DFT results

reaction Ti(N(CH3)2)2Cl* → Ti(N(CH3)2)Cl* + N(CH3)2* on Si/Ti-terminated Ti5Si3(0001) / optB88-vdW//rev-vdW-DF2 (remark: this method puts whole depositions too far uphill; the program warned about an electronic state) / reaction energy with each species adsorbed separately 0.04 eV
Ge (Fd-3m, cubic), periodically ordered alloy containing 1 As_Ge per 16 Ge lattice sites, cell formula Ge15As, SG F-43m, charge 0, tensile axis [111], other σ_ij = 0 / DFT-r2SCAN / volume change at 15% tensile strain 10.8 % / volume change at 17.5% tensile strain 12.8 % / volume change at 20% tensile strain 14.8 % / volume change at 22.5% tensile strain 17.8 %
initially bare W(100), after adsorbing 1.3 F per nm², 0.80 nm² cell / rev-vdW-DF2//r2SCAN+rVV10 (remark: r2SCAN+rVV10 missed its lab check on level shifts; r2SCAN+rVV10's magnetism here may be an artefact) / work function (WF) 4.78 eV / work function change relative to the unmodified surface 0.21 eV
Ti(0001) slab with a single Ge-for-Ti substitution at 4.5 Å depth / r2SCAN+rVV10 on rescaled rev-vdW-DF2 geometries (remark: the same calculation in rev-vdW-DF2 missed its lab check on pure metals; magnetic, but relaxed without spin) / substitutional formation energy E_form (Ge supplied by solid germanium, Ti removed to solid titanium) -1.72 eV
ferroelectric orthorhombic HfO2, N substituting for O adjacent to N substituting for O, most stable configuration of each charge state / DFT-HSE06 (remark: the supercell may bias an open shell's anisotropy; not checked against measurements) / ΔE_f (q = +3, E_F = E_VBM) at a hydrostatic volume change ΔV/V_0 = -1.5% 239 meV / ΔE_f (q = +3, E_F = E_VBM) at a hydrostatic volume change ΔV/V_0 = +1.5% -261 meV / formation energy at -2% (001) biaxial strain relative to the unstrained crystal, charge state +3, Fermi level at the valence band maximum 524 meV / formation energy at +2% (001) biaxial strain relative to the unstrained crystal, charge state +3, Fermi level at the valence band maximum -616 meV / ΔE_f (q = +3, E_F = E_VBM) at -1% strain under uniaxial stress along [100] 135 meV / ΔE_f (q = +3, E_F = E_VBM) at +1% strain under uniaxial stress along [100] -142 meV
4H-SiC (P6_3mc, hexagonal), Be substituting for C, 4H polytype, charge -2, on the C site with 4 Si at 1.89 Å, atom: Si with 3 C at 1.91 to 1.92 Å and 1 Be at 1.95 Å, 1.9 Å from the defect / r2SCAN ΔSCF (remark: such values missed their lab check; metastable, as the same atoms form a lower defect; the frozen core may make Si's shifts 10 to 20% too large) / Si 2p binding energy shift with respect to the corresponding site in the pristine bulk -2.26 eV / Si 2p XPS chemical shift vs. the mean of all silicon sites in the defect-free crystal -2.24 eV / initial-state term of ΔE_B(Si 2p) (defective minus perfect crystal, same site) -2.03 eV / ΔE_B(Si 2p) due to final-state effects (vs. the same site in the pristine host) -0.23 eV
bare AlN(10-10), Zr atom (in C9H17N2Zr; bonded to 2 N and 5 C, and to 2 N and Al of the surface) of reacted ZrCp(NMe2)3 (split into C9H17N2Zr (on Al and N) and C2H6N (on Al)), coverage 0.59 per nm² / r2SCAN ΔSCF on r2SCAN+rVV10 geometries (remark: not checked against measurements; other products may be lower; less sure, as electrons probably drifted into a level that the hole pulls down; less sure for a transition metal in a compound) / zirconium 3d5/2 core-level binding-energy shift relative to gas-phase CpZr(NMe2)3 Zr bonded to 3 N and 5 C 1.27 eV / final-state (screening) part of the Zr 3d5/2 shift (relative to Zr bonded to 3 N and 5 C in gaseous ZrCp(NMe2)3) -1.35 eV
V2AlC (P63/mmc), Au migration by the vacancy mechanism, on Al's site, paired with a vacancy of Al / PBEsol on r2SCAN geometries (remark: not checked against measurements) / impurity–vacancy binding energy (positive if attractive) -0.01 eV
aqueous-phase complex formation equilibrium [Mn(H2O)6]³⁺ + C2H3O2⁻ ⇄ [Mn(C2H3O2)(H2O)5]²⁺ + H2O, ligand, in any protonation state: acetate / LC-ωPBE-D3(BJ)/SMD//B3LYP-D4 with no outer waters (remark: the same calculation in ωB97M-V/SMD missed its lab check; the method's mean absolute error on like measurements is 10.4 log units) / log₁₀ K_bind (25 °C) 19.1
elementary step CH2N(CH2)CH2CH2N* + * → CH2CH2N(CH2)CH2* + N* on Ni2Al3(10-11) with Al termination / r2SCAN+rVV10//rev-vdW-DF2 (remark: the same calculation in rev-vdW-DF2 missed its lab check) / E_a from the adsorbed reactant 1.25 eV
fourth transition state in the aqueous cleavage of the Si-O bond of SiF3-OSiH3 (a cluster model of SiO2) by NH2OH (by its O), 3 further explicit waters, etchant at 1 mol/L, associative path; at this point: 2 H transfers / ωB97M-V/SMD//B3LYP-D4 / Wiberg bond index of the Si–O bond to the leaving group 0.52 / IAO charge on the central Si atom 1.91 e / intrinsic atomic orbital (IAO) charge of the departing oxygen -0.98 e
BN (F-43m), interstitial Cl, charge +1, no free-carrier scattering, 1e20 defects/cm³, 300 K, relaxation-time approximation / r2SCAN + T-matrix and Boltzmann transport (remark: this method missed its lab check on dopants that give free carriers; the defect's scattering is probably a little low; may not be converged in the phonon mesh; rough, as a distortion around the defect is nearly unstable) / frequency at which the cumulative κ_L reaches 50% of its total 12 THz / phonon mean free path ℓ at which the normalised accumulated κ is 50% 60 nm
reaction 7/2 [Al(N(CH3)2)3]2(g) + ZrI4(g) → ZrAl3(s) + 4 Al(N(CH3)2)2I(g) + 13 CH3NCH2(g) + 13/2 H2(g) / optB88-vdW//rev-vdW-DF2 (remark: this method missed its lab check, putting depositions too far uphill) / electronic reaction energy ΔE_r 25.69 eV / Δ_rG at 200 °C, p_i = 1 bar for every gas 8.49 eV / Δ_rG at 300 °C, p_i = 1 bar for every gas 5.44 eV / Δ_rG at 400 °C, p_i = 1 bar for every gas 2.37 eV
a-InGaZnO4 at a low density of 4.75 g/cm³, O atom (neighbours Ga at 1.88 Å (which has 4 O), In at 2.07 Å (5 O), In at 2.12 Å (5 O); 2.76 Å from the defect) at an O vacancy with one H 4.1 Å away (charge +1; as H on metal; the missing O was bonded to 2 Ga and 1 Zn; the metals nearest to the vacant site are Zn at 2.0 Å, Ga at 2.5 Å, Ga at 3.3 Å, In at 3.6 Å and In at 3.7 Å) / HSE06 ΔSCF on r2SCAN geometries (remark: not checked against measurements; a learned potential made the glass; includes a lasting rearrangement of the glass; without the cell's charged background, about 0.2 eV higher per unit of positive charge) / ΔBE(O 1s) relative to the O mean in the defect-free film 0.10 eV
reaction [Co(C10H13N2O8)(H2O)]⁻(aq) ⇌ [Co(C10H12N2O8)(H2O)]²⁻(aq) + H⁺(aq), ligand, in any protonation state: ethylenediaminetetraacetate / ωB97M-V/C-PCM//B3LYP-D4 with no outer waters and a literature proton hydration energy (remark: the same calculation in ωB97M-V/SMD missed its lab check) / pK_a at 25 °C 3.7
amorphous ternary oxide containing indium and gallium in a mole ratio of 2 to 1, O atom (bonded to 4 In; to 3 In and 1 Ga without the defect; 2.27 Å from the defect) at an O vacancy (charge +2; the missing O was bonded to 4 In; nearest metals In at 1.8 Å, In at 2.3 Å, In at 2.5 Å, In at 2.8 Å and Ga at 3.5 Å) / DFT-r2SCAN (remark: not checked against measurements; a learned potential made the glass; includes a lasting rearrangement of the glass; without the cell's charged background, about 0.2 eV higher per unit of positive charge; with the core hole its sign may differ) / initial-state O 1s binding energy relative to the average for oxygen in the defect-free film -0.16 eV / ΔE_B(O 1s, initial state) with respect to the same site in the defect-free cell -0.23 eV
fluorinated wurtzite-phase ZnO(10-10) carrying 11.9 F/nm², surface Zn atom (bonded to O and 2 F, and to N of the adsorbate; 0.1 Å below the adsorbate-free surface's top heavy atom) beside intact adsorbed SiMe3(NMe2), adsorbed at an areal density of 0.75/nm² / r2SCAN ΔSCF on r2SCAN+rVV10 geometries (remark: its lab check passed, but had no case like this; the surface is metastable, as it has a lower form; its calibration, in a metal, may not carry over; a bond of the surface opens) / binding energy E_b of the zinc 2p3/2 level with respect to the vacuum level of the surface without adsorbates (calibrated to one measured line) 1028.51 eV
NbAs (I41md), free-standing 0.68 nm thick (112) film, 6 atomic layers, unlike faces with the top one Nb-terminated, with 3.2 F atoms/nm² adsorbed in an ordered layer on the top face / DFT-r2SCAN (remark: this method missed its lab check on elements' work functions; magnetic here, unlike the bulk, perhaps spuriously) / WF (avg. of top and bottom faces) 4.45 eV
zinc blende Zn0.67Mg0.33O doped with Sc on 8.33% of cation sites, charge-compensated by cation vacancies on 4.17% of cation sites, fully relaxed, single Zn26Mg16Sc4O48 SQS / DFT-PBEsol (remark: not checked against measurements) / a-axis lattice parameter 4.582 angstrom
Mo(110) with half a monolayer of O adsorbed at three-fold hollows in a (2×1) pattern, surface O atom (bonded to 3 Mo, and to Hf of the adsorbate; 0.1 Å above the adsorbate-free surface's top heavy atom; one of 2 alike) beside intact adsorbed Hf(NEtMe)4, adsorbed at an areal density of 0.55/nm² / PBEsol ΔSCF on r2SCAN+rVV10 geometries (remark: its lab check passed, but had no case like this; at best metastable, as a reacted form is lower) / E_B(O 1s) (E_F = 0, calibrated to one experimental line) 530.83 eV
amorphous 1:4:1 indium-gallium-zinc oxide, O atom (bonded to 3 Ga and 1 Zn at 1.85 to 2.24 Å), pristine structure from quench run 6 / HSE06 on r2SCAN geometries (remark: such values missed their lab check; a learned potential made the glass) / electric quadrupole coupling constant C_Q of the O-17 nucleus -4.55 MHz
GeSe2 with an amorphous structure, reaction Ge-Se + HBr → Ge-Br + H-Se of one molecule with one Ge-Se bond, at one 2.51 Å bond picked as typical, with the attacked Ge bonded to 3 Se and 1 Ge, and the leaving Se to 3 Ge at angles of 105° and 111° to the bond / PBE0-D3(BJ) on r2SCAN+rVV10 geometries (remark: a learned potential made the glass; the highest of 2 saddles; a higher saddle may lie on the way) / computed E_g(Γ) at the transition state 2.28 eV
first transition state in the aqueous cleavage of the Zr-O bond of ZrF3-OSi(OH)3 (a cluster model of a silicate of Zr) by HF with H3O⁺, 3 further explicit waters, etchant at 1 mol/L, its parts already together, a path on which the metal first binds the new group; at this point: Zr-F forms / ωB97M-V/SMD//B3LYP-D4 / Wiberg bond index of the Zr–O bond to the leaving group 0.80 / IAO charge on the central Zr atom 1.87 e / intrinsic atomic orbital (IAO) charge of the departing oxygen -0.93 e / WBI(Zr–F, forming) 0.10
NiSi2, open step along [11-2] on the (111) surface, fluorite structure, unreconstructed, one layer high / RPBE on rescaled PBEsol geometries (remark: the same calculation in r2SCAN+rVV10 missed its lab check; not converged with the slab's thickness or the k-mesh) / step energy ratio β/β_B (per unit length, B = close-packed step with a triangular microfacet) 1.76